Calculated properties

Calculations on SnWO$_{5}$ (#6) ([001] axis strained uniaxially by +2.4%) with r2SCAN yield a hole mass (harmonic mean over directions) of 2.215 m_e.

With r2SCAN, we obtain for Zr3HfO8 (P4/mmm) (at 4.5 GPa) a hole mass (harmonic mean over directions) of 0.717 m_e.

Calculations on GaAlBN$_{3}$ (#156) with LAK yield a hole mass (harmonic mean over directions) of 0.692 m_e.

Calculations on Ba$_{2}$ZrTiO$_{6}$ (#99) (+2% biaxial strain parallel to (001), zero out-of-plane strain) with PBE (remark: doubtful) yield a hole mass (harmonic mean over directions) of 1.257 m_e.

Calculations on MgZn$_{2}$O$_{3}$ (#8) (ε$_{biax}$ = +1.2% in the (100) plane) with PBEsol yield a hole mass (harmonic mean over directions) of 0.688 m_e, an energy relative to the unstrained cell of 1.802 meV/atom and a mean in-plane stress, positive in tension of 2.156 GPa.

With PBEsol, we obtain for Li$_{2}$TaVO$_{6}$ (#146) a hole mass (harmonic mean over directions) of 1.829 m_e.

Calculations on K3TaNb2O9 (P4mm) with PBE yield a hole mass (harmonic mean over directions) of 1.775 m_e.

With PBE, we obtain for K3Sb (P63/mmc) (at 1 GPa) (remark: doubtful) a hole mass (harmonic mean over directions) of 1.456 m_e.